Computed values

CuY2P2O in C2/m by r2SCAN shifted to the HSE06 gap => refractive index in the long-wavelength limit 3.88, ε_∞ 15.0, 589 nm refractive index 3.75, optical anisotropy Δn in the long-wavelength limit 0.980, Δn at 589 nm 0.472, direct absorption onset at α = 1 μm⁻¹ 0.49 eV
Y3Ni8Al in R3m by r2SCAN => mean net atomic charge of Y from Bader analysis 1.52 e, mean net atomic charge of Ni from Bader analysis -0.66 e, mean net atomic charge of Al from Bader analysis 0.71 e
La2GeAt2 in R-3m by r2SCAN shifted to the HSE06 gap with spin–orbit coupling => refractive index in the long-wavelength limit 3.49, ε_∞ 12.2, 589 nm refractive index 2.46, optical anisotropy Δn in the long-wavelength limit 0.710, Δn at 589 nm 0.706, direct absorption onset at α = 1 μm⁻¹ 0.66 eV
CoCu4S4 in I-42m by r2SCAN => max. atomic-sphere spin moment m_s 2.23 μB
PbLiNaO3 in C2/m by r2SCAN shifted to the HSE06 gap => refractive index in the long-wavelength limit 2.00, ε_∞ 4.00, 589 nm refractive index 2.08, optical anisotropy Δn in the long-wavelength limit 0.073, Δn at 589 nm 0.080, Abbe number (ν_d) 15
Pd5Cr in P-62m by r2SCAN => shear modulus G 38.5 GPa, elastic modulus 107 GPa, Poisson coefficient 0.39, theoretical density 10.9 g/cm³, hydrostatic bulk modulus 170 GPa, universal anisotropic index 0.86
UCdBa2S6 in C2/m by r2SCAN+rVV10 => density of states effective mass for electrons 36 m₀, effective density of states in the conduction band at 300 K 5.4e+21 cm⁻³, energy separation to the next conduction band 0.26 eV, hole mass 1.4 m₀, hole DOS mass m_dh 2.4 m₀, VB effective density of states at 300 K 9.4e+19 cm⁻³
Sc2P in P4/nmm by r2SCAN => saturation magnetisation μ_0M_s 0.060 T, degree of spin polarisation at the Fermi energy 13 %
VIn2ZnO6 in P1 by HSE06 => computed direct band gap 2.92 eV
C20H28N2O10 in P-1 by r2SCAN+rVV10 shifted to the HSE06 gap => index of refraction at 49° to the b-axis for a wavelength of 589 nm 1.50, 589 nm refractive index along an indicatrix axis inclined at 25° to a 1.82, refractive index at 589 nm at 22° to the c axis 1.92
NiAgTe in F-43m by r2SCAN => small-sphere absorption in water over the 400–700 nm range 14 μm²/μm³, small-sphere absorption in water over the 700–1350 nm range 13 μm²/μm³
Mn3CoLi4O8 in C2/m by r2SCAN+U => minimum manganese–oxygen bond distance d_min 1.92 angstrom, minimum lithium–oxygen bond distance d_min 2.02 angstrom, minimum cobalt–oxygen bond distance d_min 2.04 angstrom
AlCo2Si2 in P-3m1 by r2SCAN => unscreened Drude plasma energy 4.52 eV, smallest principal Drude plasma energy ħω_p 3.79 eV, energy of the lowest-lying plasmon 20.79 eV, fraction of incident sunlight absorbed by an opaque specimen 53 %, VLT (10 nm film) 38 %, spectral width of the hyperbolic regime 0.00 eV
ThTlSe2Cl in P21/m by r2SCAN+rVV10 => average electron effective mass 1.60 m₀
PtFe3Li2O8 in R-3m by r2SCAN+U => Bader volume averaged over Li sites 3.3 Å^3, Bader volume averaged over Fe sites 7.4 Å^3, Bader volume averaged over Pt sites 12.3 Å^3, Bader volume averaged over O sites 13.6 Å^3
CsLi2As in Pmmn by r2SCAN+rVV10 shifted to the HSE06 gap => refractive index in the long-wavelength limit 2.41, ε_∞ 5.80, 589 nm refractive index 2.86, optical anisotropy Δn in the long-wavelength limit 0.132, Δn at 589 nm 0.362, direct absorption onset at α = 1 μm⁻¹ 2.01 eV
Bi2O2S (bismuth oxysulfide) in Pnnm by r2SCAN => C44 15.8 GPa, C55 33.0 GPa, C66 31.3 GPa
Pt9CuAl2 in P4/mmm by r2SCAN => mean net atomic charge of Pt from Bader analysis -0.54 e, mean net atomic charge of Cu from Bader analysis 0.48 e, mean net atomic charge of Al from Bader analysis 2.20 e
Nb6Zn6N in Fd-3m by r2SCAN => Nb 4d PDOS at E_F (states/eV/Nb atom) 0.61, Zn 3d PDOS at E_F (states/eV/Zn atom) 0.012, N 2p PDOS at E_F (states/eV/N atom) 0.037
Li2MgUS4 in P2/m by r2SCAN => per-atom electron population of the occupied U(6d) states 2.4, per-atom electron population of the occupied U(5f) states 2.9, occupied U 5f band center relative to the valence band maximum -1.18 eV, per-atom electron population of the occupied S(3p) states 4.9, occupied S 3p band center relative to the valence band maximum -3.30 eV
CuMoO4 (copper molybdate) in P-1 by r2SCAN+U => mean Cu spin magnetic moment including the spin polarization it induces 1 μB
MnC6O6N2H6S2F6 in P-1 by r2SCAN+U+rVV10 => E_f -0.99 eV per atom
CoFeYP2 in I-4m2 by r2SCAN => bulk modulus K 136 GPa
HfIn2CaO6 in R3 by r2SCAN with spin–orbit coupling => energy separation of the spin-split valence bands 16 meV, conduction band spin-splitting energy 0.00 meV, spin-splitting coefficient α for conduction electrons 0.05 eV Å